When Ag3I2Cl in Imm2 is calculated with r2SCAN+rVV10 with independent particles and HSE06's gap, the independent-particle electronic dielectric constant is 4.37, the polarization-dependent absorption edge shift is 0.05 eV, the theoretical maximum solar cell efficiency for a film 500 nm thick is 12.1 % and the abs. coeff. (589 nm) is 0.00 per μm.
We ran HSE06 on Sillén-type BaBiO2Br in #63 and found that its theoretical direct band gap is 4.33 eV.